First-principles data

a-InGaZnO4 (cooling rate 270 K/ps), In atom (neighbours O at 2.09, 2.12, 2.21, 2.26 and 2.27 Å; nearest metal Ga at 2.93 Å; 2.42 Å from the defect) at an O vacancy holding one H (charge 0; as H on metal; the missing O was bonded to 1 In, 1 Ga and 2 Zn; nearest metals Ga at 1.8 Å, Zn at 2.1 Å, In at 2.4 Å, Zn at 2.6 Å and Ga at 2.6 Å) by HSE06 on r²SCAN geometries (remark: not checked against measurements; a learned potential made the glass; this method's Ga and In couplings were 30 to 70% too small in two measured radicals; the isotropic part lacks core polarization; this form is never the stable one in HSE06) => ¹¹⁵In isotropic hyperfine coupling constant 1705 MHz, principal value of A(¹¹⁵In) with the smallest magnitude 1622 MHz, principal hyperfine parameter Aii of ¹¹⁵In (second largest in magnitude) 1626 MHz, largest-magnitude eigenvalue of the In-115 hyperfine matrix 1866 MHz